Calculated properties

crystal & system & method & remark & (+1/-1) charge transition level above the a-ZrO$_{2}$ VBM [eV] & depth of the (+1/-1) defect level below the conduction band edge of amorphous ZrO$_{2}$ [eV] & (+1/-1) charge transition level above the a-Al$_{2}$O$_{3}$ VBM [eV] & depth of the (+1/-1) defect level below the conduction band edge of amorphous Al$_{2}$O$_{3}$ [eV] \\
\hline
H interstitial near the amorphous ZrO$_{2}$/amorphous Al$_{2}$O$_{3}$ interface & 2.7 Å from interface 1 in a-Al$_{2}$O$_{3}$, bonded to 1 O for q = +1 and to 1 Al for q = -1 & HSE & one site in one model; this method missed its lab check & 4.13 & 0.93 & 4.09 & 1.35 \\